Calculations on WSe₃ (space group P6/mmm) with revTPSS (remark: doubtful: it includes the strain energy of another functional's geometry) yield an energy relative to the P4/ncc phase of 261.1 meV per atom.